optB88-vdW//rev-vdW-DF2 gives adsorbed C6H6 on Ru(0001) (remark: the same calculation in rev-vdW-DF2 missed its lab check on binding energies) a harmonic-oscillator adsorption free energy at 10 Pa, 200 °C of -1.03 eV, a harmonic-oscillator adsorption free energy at 10 Pa, 300 °C of -0.78 eV and a harmonic-oscillator adsorption free energy at 10 Pa, 400 °C of -0.53 eV.
RPBE//rev-vdW-DF2 predicts that PhEt adsorbed on Mo(110) (PhEt: ethylbenzene) (remark: the same calculation in rev-vdW-DF2 missed its lab check on binding energies) has a harmonic-oscillator adsorption free energy at 10 Pa, 200 °C of 0.50 eV, a harmonic-oscillator adsorption free energy at 10 Pa, 300 °C of 0.79 eV and a harmonic-oscillator adsorption free energy at 10 Pa, 400 °C of 1.07 eV.
r2SCAN+rVV10//rev-vdW-DF2 gives MoF6* on Si-terminated t-MoSi2(112) (remark: the same calculation in rev-vdW-DF2 missed its lab check on binding energies) a harmonic-oscillator adsorption free energy at 10 Pa, 200 °C of -2.05 eV, a harmonic-oscillator adsorption free energy at 10 Pa, 300 °C of -1.83 eV and a harmonic-oscillator adsorption free energy at 10 Pa, 400 °C of -1.62 eV.
rev-vdW-DF2 predicts that SiH(CH3)3 adsorbed on Ir(111) (remark: this method missed its lab check on binding energies) has a harmonic-oscillator adsorption free energy at 10 Pa, 200 °C of 0.62 eV, a harmonic-oscillator adsorption free energy at 10 Pa, 300 °C of 0.84 eV and a harmonic-oscillator adsorption free energy at 10 Pa, 400 °C of 1.05 eV.